{"formula": "BN", "case": "PKA on the B sublattice, hexagonal BN structure, atom with 3 N neighbours, 192 atoms at 0 K, lattice from r2SCAN+rVV10, recoil direction [-0.54 -0.46 1 0.4] (43° from a bond), passing 0.8 Å from the B atom 5.0 Å along the path, one run with a 32.6 eV recoil", "xc": "PBEsol on r2SCAN geometries", "remark": "not checked against measurements; run without spin, though a magnetic state lies lower", "total formation energy of the relaxed residual defects [eV]": 13.54}
{"formula": "a-InGaZnO4 slab with a surface OH concentration of 6.9 per nm²", "case": "reaction O-H* + InMe2(dmp) → O-InMe(dmp)* + CH4 (first ligand exchange; dmp = 3-dimethylaminopropyl), in-plane supercell area of 1.16 nm²", "xc": "HSE06-D3(BJ)//r2SCAN+rVV10", "remark": "not checked against measurements; one patch of a glass that a learned potential made", "overall reaction energy ΔE (isolated reactants → isolated products) [eV]": -2.03, "pre-desorption reaction energy E_rxn (vs. separated reactants) [eV]": -2.34, "ΔE for desorption of the volatile product [eV]": 0.31}
{"formula": "Be-Zr co-doped wurtzite GaN with 16.7% Be and 16.7% Zr on the cation sites", "case": "zero stress, one Ga32Be8Zr8N48 SQS supercell, coherent switching path through the planar layered-hexagonal structure", "xc": "r2SCAN meta-GGA", "remark": "the same calculation in r2SCAN+rVV10 missed its lab check; real films switch at far lower fields", "homogeneous-switching coercive field from the path's steepest slope, forward [MV/cm]": 25.7, "intrinsic coercive field from the maximum slope of the switching path, backward [MV/cm]": 24.9}
{"formula": "bixbyite In2O3", "sg": "Ia-3, no. 206", "case": "fluorine substitutional on oxygen adjacent to a vacant indium site, In site in a shell of 6 O, mean radius 2.19 Å, charge states -1 and -2 with net moments of 1 μB and 0 μB respectively", "xc": "DD-r2SCAN", "remark": "one charge is never the lowest (negative U); the host also self-traps holes; such values missed their lab check", "emission bandwidth at 0 K for hole capture by a center of charge -2 [eV]": 0.44}